According to optB88-vdW//rev-vdW-DF2, adsorbed W(CO)2 on W(110) (remark: the same calculation in rev-vdW-DF2 missed its lab check) has a formation energy (against W(s), CH4(g), H2O(g) and H2(g)) of 1.72 eV.

At the PBE0-D3(BJ) on r²SCAN+rVV10 geometries level, one Xe atom in hydrogen-free a-SiOC containing 9 at.% carbon (Si42C10O64 cell) (at one supercell's bottleneck, ringed by 7 Si and 7 O atoms and centred 2.31 Å from the nearest atom of the empty host, with a closest Xe–O contact of 2.70 Å) (remark: not checked against measurements; the glass is a bond-switching model) shows a barrier to permeation (highest point of the easiest path through the glass, relative to the free gas) of 2.53 eV and a barrier to diffusion (highest point of the easiest path through the glass, relative to the lowest site) of 3.02 eV.